DFT results

Compound & Symmetry & Theory & Result \\
\hline
Ti3MnIr2 & P4/mmm & r2SCAN & N(E$_F$) with SOC 0.76 per eV per atom; binding energy per atom relative to free atoms (SOC included) 5.71 eV atom⁻¹ \\
hexagonal Hf$_6$FeAs$_2$ & P$\bar{6}$2m & r2SCAN & N(E$_F$) with SOC 0.58 per eV per atom \\
tetragonal Zr$_2$Co$_2$Ir$_2$ZnAl & P$\bar{4}$m2 & r2SCAN & N(E$_F$) with SOC 0.30 per eV per atom; binding energy per atom relative to free atoms (SOC included) 5.43 eV atom⁻¹ \\
V7Pt & I4/mmm & r2SCAN & N(E$_F$) with SOC 0.64 per eV per atom; binding energy per atom relative to free atoms (SOC included) 4.97 eV atom⁻¹ \\
IrCuBaO5 & P-1, triclinic & r2SCAN & N(E$_F$) with SOC 0.36 per eV per atom \\
tetragonal MoRh$_6$Pt & P4/mmm & r2SCAN & N(E$_F$) with SOC 0.99 per eV per atom \\
tetragonal HfBi$_4$ & P4/mcc & r2SCAN+rVV10 & N(E$_F$) with SOC 0.61 per eV per atom \\
orthorhombic Mg$_5$Pd$_6$Bi & Cmmm & r2SCAN & N(E$_F$) with SOC 0.35 per eV per atom \\
tetragonal ScHfZr$_4$Ge$_4$ & P4/m & r2SCAN & N(E$_F$) with SOC 0.64 per eV per atom \\
orthorhombic GdPd$_2$Au$_3$ & Imm2 & r2SCAN & N(E$_F$) with SOC 0.22 per eV per atom \\
cubic LaIrSi & P2$_1$3 & r2SCAN & N(E$_F$) with SOC 0.31 per eV per atom; binding energy per atom relative to free atoms (SOC included) 6.05 eV atom⁻¹ \\
hexagonal Ti$_6$RhTe$_2$ & P$\bar{6}$2m & r2SCAN & N(E$_F$) with SOC 0.80 per eV per atom \\